Computed values

Task: estimate the r²SCAN result for ZrTiSe2Te2 (P-3m1) (remark: doubtful: it includes the strain energy of another functional's geometry).
Answer: formation energy from the elements -1.12 eV atom⁻¹

Task: estimate the GGA-PBEsol result for La3AsS3 (P21/m) (+1.6% uniaxial strain along [001]).
Answer: calculated bandgap 0.20 eV

Task: estimate the PET-OMat-S (machine-learned potential) result for MgHg₅S₃Se₃ (P3m1, no. 156).
Answer: polycrystalline shear modulus in the Voigt-Reuss-Hill approximation 15.03 GPa, Hill-averaged Young's modulus 40.54 GPa, elastic stiffness c11 65.08 GPa, elastic stiffness c12 36.64 GPa, elastic stiffness c13 31.07 GPa and elastic stiffness c33 75.04 GPa

Q: What does optB86b-vdW+U give for In₂AlMnEu (P4/mmm, no. 123)?
A: The total magnetic moment per atom is 1.41 μB/atom.

Q: What does rVV10 give for C5H5N3S (P-1)?
A: The m_e* is 2.40 mₑ.

Task: estimate the GGA-PBEsol result for PdUSb₂ (P4/nmm, no. 129) (+2% (001) biaxial strain).
Answer: calculated bandgap 0.00 eV

Task: estimate the HSE06+D3 result for C₆H₁₆CoN₁₀O₈ (P1̄, no. 2) (+1.2% (001) biaxial strain).
Answer: unit cell dimension a 6.133 Å, lattice parameter b 6.532 Å, length of lattice vector c 9.395 Å, crystal density 1.932 g/cc, average nearest-neighbor distance 1.148 Å and shortest O–neighbor distance in the first coordination shell 0.973 Å

Q: What does GGA-PBEsol give for nickel diselenide (Pbca, no. 61) (in the unit cell of PdSe₂)?
A: The average nearest-neighbor distance is 2.519 Å and the average of the 6 shortest interatomic distances from the Ni site is 2.566 Å.

Q: What does LDA give for C3IN (P21/m) (at 3 GPa)?
A: The m_e* is 0.71 mₑ.

Task: estimate the OFR2 result for Hf3Zr3PdSb2 (P-62m) (+4.5% biaxial strain in the (0001) plane).
Answer: V/N 22.2 A^3/atom

Q: What does HSE06 give for Mo₂Na₈N₄SO₃ (P1, no. 1) (at 7.5 GPa)?
A: The calculated bandgap is 3.73 eV.

Q: What does LAK give for sinoite (disilicon dinitride oxide)?
A: The m_e* is 0.48 mₑ.